DFT results

1. V4B2SnGe (P-6m2): SCAN D(E) averaged from about 0.2 eV below to about 0.2 eV above EF 0.682 states/eV per atom
2. TiTaNb2Mo4 intermetallic (R-3m): WC D(E) averaged from about 0.2 eV below to about 0.2 eV above EF 0.936 states/eV per atom
3. SrNiCuZn intermetallic (R3m): DFT (LDA) D(E) averaged from about 0.2 eV below to about 0.2 eV above EF 0.497 states/eV per atom, average vF 5.045 10⁵ m/s
4. magnesium gold arsenide MgAuAs (P63mc): DFT (PBEsol) D(E) averaged from about 0.2 eV below to about 0.2 eV above EF 0.199 states/eV per atom, elastic constant C11 107.1 GPa, elastic constant C12 112.8 GPa, elastic constant C13 54.49 GPa, elastic constant C33 111.8 GPa, elastic constant C44 23.76 GPa
5. vanadium molybdenum oxide VMoO2 (R-3m): hybrid DFT (HSE06) D(E) averaged from about 0.2 eV below to about 0.2 eV above EF 0.362 states/eV per atom, average vF 5.427 10⁵ m/s
6. CaNi2SiAs (I4mm): WC D(E) averaged from about 0.2 eV below to about 0.2 eV above EF 0.641 states/eV per atom
7. zirconium niobium carbide ZrNb3C3 (R3m), under 3 GPa: N12 (remark: doubtful: the average over energy may be far from the value at the Fermi level itself, and can even change the other way) D(E) averaged from about 0.2 eV below to about 0.2 eV above EF 0.623 states/eV per atom
8. ordered Ba0.5Ca0.5 (Pm-3m): HSE03 D(E) averaged from about 0.2 eV below to about 0.2 eV above EF 1.465 states/eV per atom, average vF 2.724 10⁵ m/s
9. NbZr2SiC4 (P3m1): TM D(E) averaged from about 0.2 eV below to about 0.2 eV above EF 0.403 states/eV per atom
10. TiNiSb (P63mc): hybrid DFT (HSE06) D(E) averaged from about 0.2 eV below to about 0.2 eV above EF 0.246 states/eV per atom
11. zirconium titanium platinum silicide Zr2TiPtSi4 (Pm), using the Zr2TiNiSi4 cell parameters: AM05 (remark: doubtful: the average over energy may be far from the value at the Fermi level itself, and can even change the other way) D(E) averaged from about 0.2 eV below to about 0.2 eV above EF 0.423 states/eV per atom
12. rutile-type IrO2, +1.5% strain applied along the [001] axis: DFT (PBEsol) D(E) averaged from about 0.2 eV below to about 0.2 eV above EF 0.470 states/eV per atom, direction-averaged ωp 3.924 eV, bare in-plane plasma frequency ωp,ab 4.206 eV, intraband plasma energy for polarisation parallel to the c axis 3.291 eV, orientationally averaged ρλ figure of merit 11.91 10⁻¹⁶ Ω m², resistivity–mean free path product in the basal plane 10.79 10⁻¹⁶ Ω m²
13. calcium cadmium silicide CaCdSi (P63/mmc): vdW-DF3-opt2 D(E) averaged from about 0.2 eV below to about 0.2 eV above EF 0.168 states/eV per atom
14. Y4RuCu3 intermetallic (P4/mmm): DFT (r2SCAN) D(E) averaged from about 0.2 eV below to about 0.2 eV above EF 0.631 states/eV per atom
15. WRe2S5Te (P3m1), on the lattice of WTa2S5Te: HSE06+D3(BJ) D(E) averaged from about 0.2 eV below to about 0.2 eV above EF 0.416 states/eV per atom
16. Zr2Zn2Sn intermetallic (Cmmm): DFT (r2SCAN) D(E) averaged from about 0.2 eV below to about 0.2 eV above EF 0.452 states/eV per atom, direction-averaged ωp 3.103 eV, orientationally averaged ρλ figure of merit 22.39 10⁻¹⁶ Ω m²